Computed values

PET-OMat-S (machine-learned potential) gives ScNbO4 (space group I41/a, #88) (5 GPa) an average volume per atom of 11 A^3/atom. LDA gives CoAl (space group R-3m, #166) (remark: doubtful) an average volume per atom of 11 A^3/atom. GGA-PBEsol predicts that LaScTa2O8 (space group Cm) (+1% uniaxial strain along [100]) has a longest Ta bond length in the first coordination shell of 2.160 Å and a ⟨ε⊥⟩ of -0.157 %. PET-MAD-S 1.6 (machine-learned potential) gives AuGaS2 (space group C2/m, #12) an average volume per atom of 18 A^3/atom.